Computed values

formula, space group, case, functional, remark, result
H abstraction from NH3* by Me-amd* yielding NH2* and HMe-amd* on the (111) surface of copper, -, "HMe-amd: N,N'-dimethylacetamidine, Me-amd: N,N'-dimethylacetamidinate", rev-vdW-DF2, not checked against measurements, ΔE_rxn (species adsorbed separately) 0.52 eV
a-InGaZnO4 (cooling rate 3 K/ps), -, "O atom (bonded to 1 In and 3 Zn; 3.56 Å from the defect) at interstitial H (charge -1; as a hydroxyl; nearest metals Ga at 2.4 Å, Zn at 2.5 Å, Ga at 2.5 Å, Zn at 2.7 Å and Zn at 2.8 Å)", r2SCAN, "such values missed their lab check; a learned potential made the glass; it may ionize in a larger cell; metals trap two of the electrons, and in HSE06 such forms are almost never as stable as charge +1; includes a lasting rearrangement of the glass", C_Q(¹⁷O) 2.63 MHz; EFG asymmetry parameter η 0.62
the CsCl-type RuAl(110) / 7.9 Si atoms per nm² / CsCl-type RuAl(110) junction, -, "listed from the bottom up, close-packed rows parallel", r2SCAN, an idealized interface, mean net Bader charge on interlayer Si 0.55 e; smallest distance between an silicon atom and any aluminum atom 2.58 Å; smallest distance between an silicon atom and any ruthenium atom 2.39 Å
"isolated Cu adatom on the clean, W-terminated WC(0001) surface", -, -, r²SCAN+rVV10, this method missed its lab check on metal adatoms, Eb of the adatom relative to the free atom (negative = bound) -3.822 eV
amorphous SiO2 with a surface OH density of 4.1 nm⁻², -, "band of the bend of OH bonded to Si (mixed with the antisymmetric Si-O stretch of O bonded to two Si; the 2nd highest in wavenumber of 3 such; one mode per cell) at the reacting site before the step O-H* + O-SiMe2(NMe2)* → (O)2SiMe2* + HNMe2 (earlier: SiMe2(NMe2)2 binds at O-H and loses NMe2 as HNMe2), 1.5 nm² cell", r²SCAN+rVV10, "one small patch, and a learned potential made the glass", fraction of the band's vibrational character from the assigned motion 62 %
"bare Cu(111) versus methylated amorphous SiO2 (a model of SiOCH), with 2.8 Si-CH3 and 1.4 OH per nm²", -, "initial uptake of RuO4 after the inhibitor methanethiol (100 Pa; a full layer wherever it stays), precursor at 10 Pa", transition-state theory on optB88-vdW//r²SCAN+rVV10 (no better than guessing on published processes), "r2SCAN+rVV10 missed its lab check on sticking probabilities; first steps on ideal surfaces, not a film's selectivity; one patch of a glass that a learned potential made; the slab may have a lower form; this approach missed its lab check on selectivity", decadic logarithm of the uptake rate ratio r(Cu(111))/r(SiOCH) at 150 °C 11.6
"Si(100)-(2×1), with one OH and one H on each dimer, and every OH on the same side of the row", -, "loss peak (mostly the O-H stretch of OH bonded to Si) in the infrared difference spectrum (after less before, reacting groups only, field normal to the surface, 20 cm-1 line width) of the step O-H* + Hf(NEtMe)4 → O-Hf(NEtMe)3* + HNEtMe, 1.2 nm² cell", r²SCAN+rVV10, "not checked against measurements; this method's intensities are noisy on Si and Ge, and weak ones by twofold or more; the product may have lower forms", "IR int. loss (normalized per cell, height-matched single line) 43 km/mol"
the reaction CCHCHC(CH)CHC* + O* → CCHCHC(C)CHC* + OH* on Ru(0001), -, -, harmonic transition-state theory on optB88-vdW//rev-vdW-DF2, the same calculation in rev-vdW-DF2 missed its lab check on barriers, "common logarithm of the rate constant of the forward reaction in s⁻¹ per site, at 200 °C and unit coverages -2.6; common logarithm of the rate constant of the forward reaction in s⁻¹ per site, at 300 °C and unit coverages 0.2; common logarithm of the rate constant of the forward reaction in s⁻¹ per site, at 400 °C and unit coverages 2.1; base-10 logarithm of the per-site reverse rate constant in s⁻¹ at 300 °C and unit coverages 4.3"
isolated neutral Se–Ir atom pair, -, "lowest electronic state found, relative to the separate atoms", scalar-relativistic ωB97M-V, not checked against measurements, V(r = 0.35 Å) 8952.6 eV; V(r = 0.4 Å) 6137.1 eV; V(r = 0.45 Å) 4331.8 eV; V(r = 0.5 Å) 3095.5 eV; V(r = 0.6 Å) 1618.1 eV; V(r = 0.7 Å) 907.0 eV
"O-deficient, Ni-doped monoclinic HfO2 (P21/c), 3.12% of cation sites holding Ni and 1.56% of O sites empty for charge neutrality", -, "stress-free, one quasi-random Hf31NiO63 cell", r2SCAN, not checked against measurements, mean optical dielectric constant 4.54
freestanding anatase-phase (I41/amd) TiO2 nanosheet with (001) faces and 5 cation layers, -, bare, one-shot HSE06 on r²SCAN+rVV10 orbitals and geometries, not checked against measurements, γ_surf (mean of both faces) 1.08 J/m^2
BaNi12B6, "R-3m, no. 166", r2SCAN structure, r²SCAN+SOC, -, vF (Fermi-surface average) 2.76 ×10⁵ m/s
hydrolysis of the Si–C bond in SiF3-CH2SiH3 (a cluster model of SiC or SiCO) by water in aqueous solution, -, "3 further explicit waters, in pure water, associative path", ωB97M-V/SMD//B3LYP-D4, this method missed its lab check, free energy of the product complex with respect to the isolated reactants at 25 °C -50.7 kJ mol⁻¹
zinc-blende boron monophosphide, "F-43m, no. 216", "arsenic at an interstitial site (As_i), charge -1, no free-carrier scattering", HSE06 (partly with r²SCAN force constants) + T-matrix and Boltzmann transport, "the same calculation in r2SCAN missed its lab check on dopants that give free carriers; rough, as it's largely extrapolated to long waves; from a small supercell, whose images affect the defect strongly", κ_lat(300 K) at a defect concentration of 1×10²¹ cm⁻³ 45.9 W/(m·K)
carborundum, "P63mc, no. 186", "Sc substituting for Si at the (0001) single Shockley-type stacking fault, (3,1) in Zhdanov notation,, 4H polytype, Zhdanov numbers counted towards the Si face, charge -1", r²SCAN (VASP), -, Bader charge of Sc at the site nearest the fault plane 1.7 e; minimum Sc–C separation for the site nearest the fault plane 2.101 Å; off-center displacement of Sc at the site closest to the fault plane 0.01 Å; Bader charge on Sc in the bulk-like region far from the fault 1.7 e; minimum Sc–C distance far from the fault plane 2.107 Å; distance of the Sc atom from its ideal site in the bulk-like region far from the fault 0.07 Å
Mo(C6H6)2 adsorbed on the Mo(110) surface, -, -, rev-vdW-DF2, -, "shortest C–Mo bond length between adsorbate and surface 2.27 Å; largest Mo-C bond length inside the adsorbate 2.50 Å; r_max(C–C), adsorbate-internal bonds 1.49 Å"
a-HfO2 (6.7 OH/nm²), -, "trimethylgallium adsorbed, 1.19 nm² cell", HSE06-D3(BJ)//r²SCAN+rVV10, not checked against measurements; one patch of a glass that a learned potential made, non-dissociative adsorption energy (negative if bound) -1.23 eV
amorphous indium gallium zinc oxide with an atomic ratio of In:Ga:Zn = 2:1:2, -, "O atom (bonded to 2 In and 2 Zn; 3.64 Å from the defect) at an O vacancy (charge +2; the missing O was bonded to 2 In and 1 Zn; nearest metals In at 2.1 Å, In at 2.4 Å, Zn at 2.7 Å, Ga at 3.1 Å and Zn at 3.4 Å)", r2SCAN, "not checked against measurements; a learned potential made the glass; without the cell's charged background, about 0.2 eV higher per unit of positive charge; with the core hole its sign may differ", "initial-state ΔBE(O 1s) vs. the O mean in the defect-free film -0.19 eV; O 1s BE shift (initial state only, same atom, defective minus pristine) 0.08 eV"
copper dialuminide, "I4/mcm, no. 140", "phosphorus at an interstitial site (P_i), most stable site, P next to 4 Al", r2SCAN, "rough, from a coarse k-mesh", trace of the relaxation volume tensor 23.8 Å3
amorphous GaZnO_x (Ga/Zn = 5/1), -, "O atom (bonded to 2 Ga and 1 Zn; 2.88 Å from the defect) at interstitial H (charge -1; as H on metal; nearest metals Ga at 1.5 Å, Ga at 2.0 Å, Ga at 3.2 Å, Zn at 3.3 Å and Ga at 3.6 Å)", LAK on r²SCAN geometries, such values missed their lab check; a learned potential made the glass; usually not the lowest form at this charge; includes a lasting rearrangement of the glass, C_Q(¹⁷O) 4.11 MHz
amorphous indium gallium zinc oxide with an atomic ratio of In:Ga:Zn = 1:1:4, -, "In atom (bonded to 5 O; 3.77 Å from the defect) at an O vacancy (charge +2; the missing O was bonded to 1 In, 1 Ga and 1 Zn; nearest metals Ga at 1.9 Å, In at 2.1 Å, Zn at 2.3 Å, Zn at 3.2 Å and Zn at 3.3 Å)", HSE06 on r²SCAN geometries, "such values missed their lab check, which had only other elements; a learned potential made the glass; includes a lasting rearrangement of the glass", C_Q(¹¹⁵In) 211 MHz
amorphous indium gallium zinc oxide with an atomic ratio of In:Ga:Zn = 2:1:1, -, "Zn atom (bonded to 4 O; 3.42 Å from the defect) at interstitial H (charge +1; as a hydroxyl; nearest metals Ga at 2.5 Å, Zn at 2.6 Å, In at 2.7 Å, Zn at 2.8 Å and In at 3.0 Å)", r2SCAN, "not checked against measurements; a learned potential made the glass; includes a lasting rearrangement of the glass; without the cell's charged background, about 0.2 eV higher per unit of positive charge; with the core hole its sign may differ", "initial-state ΔBE(Zn 1s) vs. the Zn mean in the defect-free film 0.24 eV; Zn 1s BE shift (initial state only, same atom, defective minus pristine) 0.13 eV"
"tetragonal ZrO2:Y,Nb (P42/nmc, 6.25% Y and 6.25% Nb relative to all cations)", -, "clamped to the polar phase's (001) plane at -2% biaxial strain, in its own lowest orientation, one quasi-random Zr28Y2Nb2O64 cell", r2SCAN, not checked against measurements, calculated Eg (counting any defect levels) 3.75 eV
gaseous MoCl2(OMe)⁻, -, "quintet, anion of: dichloro(methoxo)molybdenum", ωB97X-D3(BJ), -, Hirshfeld partial charge on molybdenum 0.31 e; net charge on each Cl atom from Hirshfeld population analysis -0.46 e; Hirshfeld charge on the methoxy ligand -0.42 e; Hirshfeld spin population on the Mo atom 3.57; Hirshfeld atomic spin population of each Cl 0.12; Hirshfeld spin population on the methoxy ligand 0.16